DFT results

At the HSE06 level, the (10-10) surface of Y6RuSb2 (space group P-62m) (14.1 Å film) shows an electron work function of 2.94 eV.

According to r2SCAN, Sr2Ir3AuGa4 (space group C222) has a lattice parameter along the a axis of 6.083 Å, a cell parameter along the b axis of 6.122 Å and a unit-cell parameter c of 10.43 Å.